{"compound": "bare a-Al2O3", "system": "etch step CCl4(g) → CCl3 (near the surface, with no covalent bond to it) + Cl (on 1 Al), with the surface's Al-O formed, where the CCl3 is held as a cation (CCl4 breaking its C-Cl bond), 1.11 nm² slab model", "method": "r2SCAN+rVV10", "remark": "one patch of a glass that a learned potential made; charges from the smooth valence density", "total Bader charge of the atoms that came from the gas (at the transition state) [e]": -0.03, "total Bader charge of the atoms that came from the gas (with the products adsorbed) [e]": -0.06}
{"compound": "near-interfacial O_i defect in an a-HfO2/a-SiO2 stack", "system": "4.0 Å from interface 1 in a-SiO2, bonded to 2 O for q = +2 and to 3 Hf for q = -2", "method": "HSE06", "remark": "one site in one model; the defect moves or rebonds away from this site; not converged with the cell's size; its depth differs with its charge; this method missed its lab check", "effective correlation energy U (charge -1) [eV]": -0.83}
{"compound": "MoOCl4/MoSi2(112) adsorption system (tetragonal phase, Si-terminated, 16.9 Si/nm² preadsorbed)", "system": "lateral cell area: 1.24 nm²", "method": "rev-vdW-DF2", "remark": "the surface itself rearranges; the layer rearranges into a lower form than its reference; the layer has a lower arrangement that the search missed", "net Bader charge on the adsorbate [e]": -2.56, "work function change on adsorption [eV]": 0.90, "highest harmonic wavenumber of the adsorbate [cm-1]": 540}
{"compound": "single gas-phase pair of neutral Ta and Pb atoms", "system": "vs. Ecm, classical scattering on the repulsive part of V(r), lowest state found", "method": "scalar-relativistic MP2", "remark": "not checked against measurements; less sure, as one determinant describes the pair poorly", "momentum-transfer cross section (at 100 eV) [Å²]": 5.94, "momentum-transfer cross section (at 300 eV) [Å²]": 3.88}
{"compound": "β-gallium oxide", "space_group": "C2/m", "system": "point defect Br_O, O sublattice position coordinated by 3 Ga atoms, mean separation 1.91 Å, total spin magnetization 1 μB (charge state +2), 0 μB (charge state +1)", "method": "HISS", "remark": "one charge is never the lowest (negative U); such values missed their lab check", "emission width at 0 K (electron capture at charge +2) [eV]": 0.58}
{"compound": "Si2CN4", "space_group": "Aea2", "system": "Ir on Si's site", "method": "HSE06", "zero phonon line (electron capture at charge 0) [eV]": 3.24, "relaxation energy (electron capture at charge 0) [eV]": 0.91, "mean phonon energy (electron capture at charge 0) [meV]": 97, "classical barrier to nonradiative capture (electron capture at charge 0) [eV]": 1.50, "emission peak if radiative (electron capture at charge 0) [eV]": 2.33, "emission width at 300 K (electron capture at charge 0) [eV]": 0.72}
{"compound": "InAs", "space_group": "F-43m", "system": "in shear on (001) along [100], other stresses relaxed", "method": "PBEsol", "true shear stress (at 31.5% shear strain) [GPa]": 6.48}
{"compound": "the aqueous cleavage of the Si-N bond of Si(OH)3-NH2 (a cluster model of silicon nitride) by H3PO4 with H3O⁺", "system": "3 further explicit waters, etchant at 1 mol/L, its parts already together, associative path", "method": "r2SCAN-D4/SMD//B3LYP-D4", "remark": "this method missed its lab check", "Gibbs energy of the first transition state relative to the separated reactants (Si-O forms, 25 °C) [kJ/mol]": -10.0, "Gibbs energy of the intermediate relative to the separated reactants (adduct, 25 °C) [kJ/mol]": -38.2, "Gibbs energy of the second transition state relative to the separated reactants (Si-N breaks and H transfer, 25 °C) [kJ/mol]": -14.9, "Gibbs energy of the product complex relative to the separated reactants (25 °C) [kJ/mol]": -89.2}
{"compound": "a-In-Ga-O (cation ratio In:Ga = 2:1)", "system": "O atom (neighbours Ga at 1.87 Å (which has 5 O), In at 2.07 Å (6 O), In at 2.07 Å (5 O)), pristine structure from quench run 8, 1 eV line broadening, absolute energy scale set by the measured peak of ZnO", "method": "r2SCAN with a full core hole", "remark": "not checked against measurements; a learned potential made the glass", "peak cross-section of the O K-edge absorption (1st of 3 peaks) [Mb]": 1.09, "peak cross-section of the O K-edge absorption (2nd of 3 peaks) [Mb]": 0.57, "peak cross-section of the O K-edge absorption (3rd of 3 peaks) [Mb]": 0.49}
{"compound": "tetragonal SrTiO3", "space_group": "I4/mcm", "system": "Au on Ti's site, net spin 1 μB at charge -2 and 0 μB at charge -3", "method": "DD-r2SCAN", "remark": "one charge is never the lowest (negative U); one vibration describes it poorly; depends on the cell's size; may include a distortion of the host itself; such values missed their lab check", "Huang Rhys factor (charge -2, from the geometry of charge -3)": 79, "effective phonon energy (charge -2, along the -2/-3 configuration coordinate) [meV]": 16, "Huang Rhys factor (charge -3, from the geometry of charge -2)": 86, "effective phonon energy (charge -3, along the -2/-3 configuration coordinate) [meV]": 18, "emission width at 0 K (hole capture at charge -3) [eV]": 0.42}
{"compound": "clean (110) surface of molybdenum", "system": "band of the antisymmetric C-H stretch of CH2 bonded to C and Ru (2 modes per cell) at the reacting site after the step Ru(dmbd)(CO)3 → Ru(dmbd)(CO)2* + CO* (dmbd = 2,3-dimethylbutadiene), A_cell = 1.1 nm²", "method": "r2SCAN+rVV10", "remark": "the product may have lower forms", "mean length of the stretching bonds [Å]": 1.085, "Cartesian force constant between the bond's two atoms (along the bond) [eV/Å²]": 32.2}
{"compound": "gadolinium-doped Hf0.25Zr0.75O2 in the polar Pca2_1 phase, Gd on 6.25% of cation sites with compensating V_O on 1.56% of O sites", "system": "zero pressure, single Zr23Hf7Gd2O63 SQS realization, uniform (no nucleation or domain walls) switching through the tetragonal phase", "method": "r2SCAN+rVV10", "remark": "this method missed its lab check; real films switch at far lower fields", "intrinsic coercive field from the path's steepest slope (forward) [MV/cm]": 8.9, "intrinsic coercive field from the path's steepest slope (backward) [MV/cm]": 6.2}
{"compound": "a-Ga-Zn-O (cation ratio Ga:Zn = 1:2)", "system": "O atom (of a hydroxyl; neighbours Zn at 2.00 Å (which has 4 O), Zn at 2.06 Å (4 O), Ga at 2.12 Å (3 O); H at 0.996 Å; 1.0 Å from the defect) at interstitial H (charge -1; as a hydroxyl; nearest metals Zn at 2.5 Å, Ga at 2.5 Å, Zn at 2.6 Å, Ga at 2.7 Å and Zn at 2.8 Å)", "method": "LAK ΔSCF on r2SCAN geometries", "remark": "a learned potential made the glass; it may ionize in a larger cell; metals trap two of the electrons, and in HSE06 such forms are almost never as stable as charge +1; without the cell's charged background, about 0.2 eV higher per unit of positive charge", "core-level O 1s binding-energy shift (relative to its element's mean in the defect-free film) [eV]": 1.03}
{"compound": "N on O's site in amorphous In-Ga-Zn oxide (In:Ga:Zn = 3:1:1)", "system": "at an O site originally bonded to Zn at 1.92 Å, In at 2.06 Å, In at 2.08 Å", "method": "r2SCAN", "remark": "a learned potential made the glass; not checked against measurements, and a related check on crystals missed; the RPA puts such levels lower in energy; one site in one model; includes a lasting rearrangement of the glass", "transition level below conduction band (+1/-1) [eV]": 0.31}
{"compound": "regular (non-defect) O atom near the interface of an amorphous SiO2 overlayer on β-Ga2O3(-201)", "system": "0.4 Å into the amorphous SiO2 from interface 1, total charge +1, reaction: O-H → H on another O, sought towards the channel's middle", "method": "HSE06 + transition-state theory with a kT/h prefactor", "remark": "one path at one site in one model; the reactants have a lower arrangement; not checked against measurements", "log10 of the zero-point-corrected forward rate per second (at 125 °C)": -0.3, "log10 of the zero-point-corrected forward rate per second (at 400 °C)": 5.4}
{"compound": "polar orthorhombic (Pca21) HfO2 with Gd on 12.5% of the cation sites and compensating vacancies on 3.12% of the O sites", "system": "(001) film at 0% biaxial strain, one quasi-random Hf28Gd4O62 cell, uniform polarization reversal with oxygen crossing the cation planes, through Pbcm", "method": "r2SCAN+rVV10", "remark": "4f levels left out", "volume per cation site (at the transition state) [Å³]": 33.60, "computed band gap (at the transition state) [eV]": 3.76}
{"compound": "H3PO4 attack on a Si(OH)3-OSi(OH)3 cluster representing SiO2 with Si–O bond rupture in aqueous medium", "system": "associative pathway, 6 additional explicit waters, etchant concentration 1 mol/L", "method": "ωB97M-V/SMD//B3LYP-D4", "remark": "this method missed its lab check", "Gibbs energy barrier at 25 °C (largest rise from the reactants or any minimum reached first) [kJ/mol]": 68.6, "log10 of the Eyring rate per bond in s⁻¹ (25 °C, 1 mol/L of etchant)": 0.8, "log10 of the second-order Eyring rate constant per bond in L mol⁻¹ s⁻¹ (25 °C, dilute limit)": 0.8}
{"compound": "the reaction ZnF* → Zn* + F* on Pt(111)", "method": "harmonic transition-state theory on RPBE//rev-vdW-DF2", "log10 of the forward rate constant in s⁻¹ (200 °C)": -3.8, "log10 of the forward rate constant in s⁻¹ (300 °C)": -1.1, "log10 of the forward rate constant in s⁻¹ (400 °C)": 0.8, "log10 of the backward rate constant in s⁻¹ (300 °C, per site at unit coverages)": 11.8}
{"compound": "reaction of MoOCl3 with Si2Cl6 to form MoO(SiCl3)Cl2 and SiCl4 in the gas phase", "method": "PW6B95-D3(BJ)//ωB97X-D3(BJ)", "remark": "not checked against measurements", "reaction enthalpy at 298 K [kJ/mol]": -29.6}
{"compound": "hexagonal osmium", "space_group": "P6_3/mmc", "system": "tin diffusing by the vacancy mechanism, on the Os sublattice, in a pair with one Os vacancy", "method": "RPBE on r2SCAN geometries", "remark": "not checked against measurements", "migration barrier (within the (001) plane) [eV]": 3.19, "upper bound on the migration barrier (in all three dimensions) [eV]": 3.35, "top of the highest hop in which the guest moves (above the lowest guest-vacancy pair) [eV]": 1.00, "solute-vacancy binding energy (positive if they attract) [eV]": 0.84}
{"compound": "initially bare (111)-oriented Cu2O after a surface uptake of 2.4 × 10¹⁴ HCl/cm²", "system": "removal of one surface atom as H2O(g), A = 1.24 nm² per surface cell", "method": "rev-vdW-DF2//r2SCAN+rVV10", "remark": "not checked against measurements; a rebuilt layer, which a real surface needn't reach; an upper bound", "removal energy (at the easiest site found, with any ligands taken from the surface) [eV]": 1.09}
{"compound": "clean (111) surface of rhodium", "system": "surface Rh atom (bonded to H and 9 Rh; level with the adsorbate-free surface's top heavy atom; one of 2 alike) beside the adsorbed product of the step NH3 → NH2* + H* (NH3 dissociates at a bond to H), adsorbed at a surface density of 1.01 × 10¹⁴ per cm²", "method": "r2SCAN+rVV10", "remark": "the product may have lower forms", "bond length Rh-H [Å]": 1.86, "shortest bond length Rh-Rh [Å]": 2.63, "longest bond length Rh-Rh [Å]": 2.77}
{"compound": "breakdown of W(CO)3 already adsorbed on tungsten (110) into W(CO)2* and CO*", "method": "optB88-vdW//rev-vdW-DF2", "remark": "the same calculation in rev-vdW-DF2 missed its lab check; only an estimate, as no saddle converged", "activation barrier from the adsorbed reactant [eV]": 0.49}
{"compound": "reaction SiF3(Si(GeH3)(SiH3)2)(aq) + H2O2(aq) → SiF3(OSi(GeH3)(SiH3)2)(aq) + H2O(aq)", "system": "1 mol dm⁻³ in pure water, undissociated forms, no explicit solvent", "method": "PBE0-D3(BJ)/SMD//B3LYP-D4", "remark": "checked against only a few measurements", "Gibbs energy of reaction at 25 °C [kJ/mol]": -475.1}